{"formula": "AgCuSnBi", "sg": "P3m1", "xc": "PET-OMat-S (machine-learned potential)", "remark": "without LO-TO splitting", "top optical phonon [cm⁻¹]": 173}